We ran r2SCAN+rVV10 on Zr6Re6AlSi5 (P-62m) and found that its work of adhesion to Zn(0001) by r2SCAN+rVV10 is 3.48 J/m² and its wetting ratio with Zn(0001) by r2SCAN+rVV10 is 2.92.